{"formula": "barium tin oxide (BaSnO₃)", "sg": "No. 11", "xc": "GGA-PBEsol", "electron effective mass [m_e]": 0.47, "lab value": "BaSnO3 (cubic perovskite, Pm-3m): electron mass 0.19 m_e (film, 1.6e+19 carriers per cm³, n-type doped)"}
{"formula": "C₈H₂₆Al₂N₄", "sg": "No. 2", "case": "P = 4.5 GPa", "xc": "vdW-DF", "electron effective mass [m_e]": 1.36}
{"formula": "SiGeC₂", "sg": "No. 156", "xc": "HSE", "electron effective mass [m_e]": 0.38}
{"formula": "ScAl6GaP8", "sg": "P3m1", "xc": "r²SCAN", "electron effective mass [m_e]": 2.38}
{"formula": "Al₂SSe₂", "sg": "No. 9", "case": "+0.5% uniaxial deformation along [001]", "xc": "GLLB-SC", "electron effective mass [m_e]": 0.28}
{"formula": "YScO₄", "sg": "No. 8", "xc": "vdW-DF3-opt1", "electron effective mass [m_e]": 1.60}
{"formula": "C₂₄H₁₆", "sg": "No. 4", "case": "P = 2 GPa", "xc": "rVV10", "electron effective mass [m_e]": 2.31}
{"formula": "Na2ZnSiS4", "sg": "Pc", "xc": "GGA-PBEsol", "electron effective mass [m_e]": 0.30}